crystal, system, method, shortest bond length from Sb to the ligand's phenolic O [Å], longest bond length from Sb to the ligand's phenolic O [Å], shortest Sb–O(hydroxide) distance [angstrom], longest Sb–OH bond length [angstrom]
[Sb(C₆H₄O₂)(OH)₂]- (solvent: water), "seesaw, singlet, ligand bound by 2 phenolic O; ligand, in any protonation state: catecholate", B3LYP-D4/C-PCM with no outer waters, 2.083, 2.255, 2.043, 2.095